First-principles data

PBEsol gives GeSiSn8 in I-4, #82 a wavenumber of the lowest-lying optical phonon at the Brillouin zone centre (negative if imaginary) of 51.77 cm-1.
r2SCAN predicts that CoInNiSc in F-43m, #216 has a V/N of 15.2 Å3/atom.
AM05 predicts that Al2CMn2Y in P4/mmm, #123 has a magnetization M of 0.29 μB/atom.
SG4 gives GeKP in R3m, #160 a V/N of 24.6 Å3/atom.
PBEsol+DMFT predicts that CdCoPt4 in P4/mmm, #123 has a maximum long-time d-shell magnetic moment in the paramagnetic phase of 1.546 μB, a highest instantaneous on-site magnetic moment of the d electrons of 1.860 μB and a quasiparticle mass enhancement of 2.877.
PBEsol gives CSiSn6 in P3m1, #156 a wavenumber of the lowest-lying optical phonon at the Brillouin zone centre (negative if imaginary) of 22.68 cm-1.
AM05 gives Cu5InP in P4/mmm a V/N of 13.4 Å3/atom.
PBEsol predicts that C2N2Nb3V in R-3m, #166 has a C33 of 510.4 GPa, a C44 of 226.4 GPa, a Poisson's ratio from the Hill-averaged bulk and shear moduli of 0.259, a vL (polycrystal) of 8.601 km/s, an aggregate shear-wave velocity VS of 4.906 km/s and an elastic Debye temperature θD of 746.9 K.
HSE06 predicts that GeO8Sn3 in R-3, #148 has a maximum phonon frequency at Γ (simulation cell) of 704.9 cm-1 and an energy relative to the composition-weighted average of SnO2 and GeO2 in their Pa-3 forms of 4.972 meV/atom.
r²SCAN+D3(BJ)-ATM predicts that CaO8PdV2 in P-3, #147 has a formation enthalpy of -2.14 eV per atom.
PBEsol gives MgVCl6 in R-3 a formation enthalpy of -1.39 eV per atom.
LAK gives AlGaLa in Amm2, #38 a DOS within ~0.4 eV of EF of 0.512 states/eV per atom.